[HSE06] ordered AlSb₀.₇₅As₀.₂₅ [P4̄3m], Se on the As site, ordered alloy, chemical potentials referenced to the elemental phases (remark: not checked against measurements): formation energy with the Fermi level at midgap = -0.10 eV, defect charge state q (EF at midgap) = 1 e, formation energy at the VBM for charge state +1 = -0.81 eV